First-principles data

compound; space group; functional; result
BaPd2GaSn; P4/nmm; r2SCAN; "interband ε2 (3 eV) 5.8; interband ε2 (5 eV) 5.6"
FeCo3Ir4; I4/mmm; r2SCAN; "interband ε2 (0.5 eV) 113; interband ε2 (0.75 eV) 88; interband ε2 (1 eV) 64; interband ε2 (1.25 eV) 60; interband ε2 (1.5 eV) 57; interband ε2 (2 eV) 39"
Ru2IrGa3; P4/mmm; r2SCAN; "interband ε2 (3 eV) 13; interband ε2 (5 eV) 6.5"
TiPd3Zn2; P4/mmm; r2SCAN; "interband ε2 (0.5 eV) 48; interband ε2 (0.75 eV) 46; interband ε2 (1 eV) 44; interband ε2 (1.25 eV) 32; interband ε2 (1.5 eV) 26; interband ε2 (2 eV) 16"
ThCuIn; F-43m; r2SCAN; "interband ε2 (3 eV) 14; interband ε2 (5 eV) 8.4"
MgCuAu4Zn2; R-3m; r2SCAN; "interband ε2 (3 eV) 7.3; interband ε2 (5 eV) 4.3"
VFe3; Fm-3m; r2SCAN; "interband ε2 (3 eV) 24; interband ε2 (5 eV) 6.9"
BaMg2Ge2; I4/mmm; r2SCAN; "interband ε2 (3 eV) 16; interband ε2 (5 eV) 7.2"
CuSn2SeS3; R-3m; r2SCAN; "interband ε2 (3 eV) 6.2; interband ε2 (5 eV) 12"
Sr2CaGa; P4/mmm; r2SCAN; "interband ε2 (0.5 eV) 77; interband ε2 (0.75 eV) 64; interband ε2 (1 eV) 27; interband ε2 (1.25 eV) 15; interband ε2 (1.5 eV) 11; interband ε2 (2 eV) 4.7"
CaMg4Cu2; P42/mnm; r2SCAN; "interband ε2 (0.5 eV) 107; interband ε2 (0.75 eV) 74; interband ε2 (1 eV) 48; interband ε2 (1.25 eV) 27; interband ε2 (1.5 eV) 24; interband ε2 (2 eV) 12"
Y3Ni4In4; Immm; r2SCAN; "interband ε2 (3 eV) 12; interband ε2 (5 eV) 6.5"
Mg2Ag2Zn3; C2/m; r2SCAN; "interband ε2 (0.5 eV) 63; interband ε2 (0.75 eV) 60; interband ε2 (1 eV) 39; interband ε2 (1.25 eV) 28; interband ε2 (1.5 eV) 19; interband ε2 (2 eV) 16"
Y2Mg3Pd2; C2/m; r2SCAN; "interband ε2 (3 eV) 5.9; interband ε2 (5 eV) 5.5"
Hf2Mn2Al; P4/mbm; r2SCAN; "interband ε2 (0.5 eV) 50; interband ε2 (0.75 eV) 46; interband ε2 (1 eV) 30; interband ε2 (1.25 eV) 27; interband ε2 (1.5 eV) 30; interband ε2 (2 eV) 23"
Dy2Ni2Al; Immm; r2SCAN; "interband ε2 (0.5 eV) 68; interband ε2 (0.75 eV) 46; interband ε2 (1 eV) 35; interband ε2 (1.25 eV) 32; interband ε2 (1.5 eV) 22; interband ε2 (2 eV) 19"
Sc2N; R-3m; r2SCAN; "interband ε2 (3 eV) 5.5; interband ε2 (5 eV) 6.6"
MgPdIn4; Cmcm; r2SCAN; "interband ε2 (3 eV) 8.4; interband ε2 (5 eV) 3.8"
Pt9Cu2In; P4/mmm; r2SCAN; "interband ε2 (0.5 eV) 122; interband ε2 (0.75 eV) 73; interband ε2 (1 eV) 56; interband ε2 (1.25 eV) 37; interband ε2 (1.5 eV) 30; interband ε2 (2 eV) 20"
HfCoRuIn; F-43m; r2SCAN; "interband ε2 (0.5 eV) 21; interband ε2 (0.75 eV) 27; interband ε2 (1 eV) 46; interband ε2 (1.25 eV) 54; interband ε2 (1.5 eV) 26; interband ε2 (2 eV) 23"
MnAuAl; P4/mmm; r2SCAN; "interband ε2 (0.5 eV) 66; interband ε2 (0.75 eV) 49; interband ε2 (1 eV) 33; interband ε2 (1.25 eV) 22; interband ε2 (1.5 eV) 19; interband ε2 (2 eV) 17"
La3Pt4As4; Immm; r2SCAN; "interband ε2 (3 eV) 12; interband ε2 (5 eV) 8.8"
Nb4C3S; P63/mmc; r2SCAN; "interband ε2 (0.5 eV) 42; interband ε2 (0.75 eV) 44; interband ε2 (1 eV) 36; interband ε2 (1.25 eV) 44; interband ε2 (1.5 eV) 40; interband ε2 (2 eV) 28"
BaPd2Ga3; Cmcm; r2SCAN; "interband ε2 (3 eV) 11; interband ε2 (5 eV) 6.5"